{"compound": "NdBeB2ON3", "space_group": "P31c", "method": "DFT (r2SCAN)", "heat of formation [eV per atom]": -1.76}
{"compound": "ThScO3", "space_group": "#62", "method": "r2SCAN+rVV10", "cell volume per atom [Å^3/atom]": 13.3}
{"compound": "AgInGeSe2S2", "space_group": "C2", "system": "(001) surface", "method": "DFT (r2SCAN)", "surface energy per unit area [J/m²]": 0.41}
{"compound": "La2BaO4", "space_group": "#160", "method": "hybrid DFT (HSE06)", "calculated E_gap [eV]": 4.41}
{"compound": "TlSc3Sb2Te2", "space_group": "#166", "method": "DFT (r2SCAN)", "ρ_calc [g/cm3]": 6.11, "ΔE vs. competing phases [meV per atom]": 5, "crystal binding energy relative to isolated atoms [eV per atom]": 4.07, "N(EF) [per eV per atom]": 0.14}
{"compound": "1H-AlCaSi", "method": "DFT (r2SCAN)", "compression modulus [GPa]": 61}
{"compound": "In8Zn4Se15S", "space_group": "#160", "method": "DFT (r2SCAN)", "Eb (hydrogenic donor) [meV]": 4.9, "effective donor Bohr radius aD [Å]": 97.9, "static dielectric constant for point-charge screening": 15.0}
{"compound": "Sc3Rb4O6", "space_group": "#164", "method": "r2SCAN+rVV10", "cell volume per atom [Å^3/atom]": 16.7}
{"compound": "CuAuBe4", "space_group": "F-43m", "method": "DFT (r2SCAN)", "calculated E_gap [eV]": 0.00}
{"compound": "Nb3Ag", "space_group": "Pm-3n", "system": "(111) surface", "method": "DFT (r2SCAN)", "surface energy per unit area [J/m²]": 2.07}
{"compound": "HfHgO3", "space_group": "#62", "method": "DFT (PBEsol)", "magnetic moment per atom [μB per atom]": 0.00}
{"compound": "PtCd21Se22", "space_group": "#2", "method": "hybrid DFT (HSE06)", "magnetic moment per atom [μB per atom]": 0.00}
{"compound": "TlBe4Cu4Ni", "space_group": "#129", "method": "DFT (r2SCAN)", "remark": "the magnetic order is undecided", "max. atomic moment [μB]": 0.22, "μ0M [T]": 0.02, "spin polarization ratio at the Fermi energy (absolute value) [%]": 1, "energy gain of the FM state over the most stable alternative spin configuration [meV per magnetic atom]": 0.3}
{"compound": "NbSmSr2O6", "space_group": "#14", "method": "the study of doping limits (r2SCAN, against HSE06's band edges)", "n-type Fermi-level pinning position below the conduction band edge [eV]": 0.38}
{"compound": "Li2Cs2SeS", "space_group": "#11", "system": "(001) surface plane", "method": "DFT (r2SCAN)", "remark": "about 0.4 eV more on a face of like energy", "semi-local DFT electron affinity (EA) [eV]": 0.13, "E_vac − E_VBM (semilocal DFT) [eV]": 3.12}
{"compound": "BaZnGaO", "space_group": "P4/nmm", "method": "DFT (r2SCAN)", "specific surface energy of the easiest face in its most favourable termination [J/m²]": 0.55}
{"compound": "TaInO4", "space_group": "#65", "method": "DFT (LDA)", "shear modulus μ [GPa]": 82, "modulus of elasticity in tension [GPa]": 218}
{"compound": "Sr2Si3O8", "space_group": "#14", "method": "PBE0", "magnetic moment per atom [μB per atom]": 0.00}
{"compound": "Mo2Ga3S7", "space_group": "#174", "method": "DFT (r2SCAN)", "heat of formation [eV per atom]": -0.87}
{"compound": "Ag2Te4O11", "space_group": "P-1", "method": "r2SCANh", "calculated direct gap Eg^dir [eV]": 2.93, "ρ_calc [g/cm3]": 6.72, "ΔE vs. competing phases [meV per atom]": -1}
{"compound": "GaInCs2Se4", "space_group": "#5", "method": "hybrid DFT (HSE06)", "calculated E_gap [eV]": 3.20}
{"compound": "ZnRhBa2", "space_group": "#194", "method": "r2SCAN+rVV10", "compression modulus [GPa]": 20}
{"compound": "AlLaSr2O5", "space_group": "#46", "method": "DFT (r2SCAN)", "heat of formation [eV per atom]": -3.32}
{"compound": "ZnMg2O3", "space_group": "#139", "method": "an optimally tuned hybrid (PBE-based)", "tuned short-range Hartree–Fock exchange fraction [%]": 32.7, "spread Ω of the Wannier function used in the optimal tuning [Å²]": 0.88}
{"compound": "GaLaTe2", "space_group": "#11", "system": "(012) surface plane", "method": "r2SCAN+rVV10", "surface energy per unit area [J/m²]": 0.59}
{"compound": "Co2Ni", "space_group": "Immm", "method": "DFT (r2SCAN)", "magnetic moment per atom [μB per atom]": 1.45}
{"compound": "Co5SiB2", "space_group": "I4/mcm", "method": "DFT (r2SCAN)", "compression modulus [GPa]": 247}
{"compound": "Au3AsS3", "space_group": "#161", "method": "hybrid DFT (HSE06)", "calculated direct gap Eg^dir [eV]": 2.58, "calculated Eg (with SOC) [eV]": 2.27}
{"compound": "AuCu2O4", "space_group": "#12", "method": "DFT (r2SCAN)", "ρ_calc [g/cm3]": 8.06, "crystal binding energy relative to isolated atoms [eV per atom]": 3.72, "N(EF) [per eV per atom]": 0.323}
{"compound": "In2Sc6N5", "space_group": "#194", "system": "(0001) surface plane", "method": "r2SCAN+rVV10", "surface energy per unit area [J/m²]": 0.87}
{"compound": "TmTe2", "space_group": "Pnnm", "method": "DFT (r2SCAN)", "remark": "4f moments left out", "magnetic moment per atom [μB per atom]": 0.00}
{"compound": "In6Al6SbAs11", "space_group": "P2221", "method": "r2SCAN+rVV10", "heat of formation [eV per atom]": -0.45}